Calculated properties

Task: estimate the DFT (PBEsol) result for Ta4Cr2N3 (space group C2/m, #12).
Answer: magnetic moment per atom 0.2 μB per atom